PBEsol run on Ir2 Zn3 [R-3m, rhombohedral] finished: calculated bandgap = 0.00 eV
r2SCAN+D4 run on BiSbTe2I2 [Pm] finished: volume = 37.9 Å³ per atom
PBEsol run on Ti3AlCN [P-3m1] finished: volume = 12.1 Å³ per atom
PET-OMat-S (machine-learned potential) run on C1 Hf3 N2 [Immm, orthorhombic] finished: formation energy per atom = -1.59 eV atom⁻¹
r2SCAN+D4 run on Bi2 Se2 Te1 [R3m, rhombohedral] finished: relative total energy (R-3m phase taken as zero) = -42.35 meV/atom
r²SCAN run on S4 Sr5 Te1 [I4/m, tetragonal] finished: volume = 29.6 Å³ per atom
HSE06 run on Al1 Cu1 Sn1 [F-43m, cubic] finished: min. optical phonon freq. at Γ (imag. as negative) = 174.5 cm⁻¹
WC run on In2GaAlP3Sb [Cm] (remark: doubtful: it includes the strain energy of another functional's geometry) finished: E_mix (ref. In3AlP3Sb and Ga3AlP3Sb, both R3m) = 10.82 meV/atom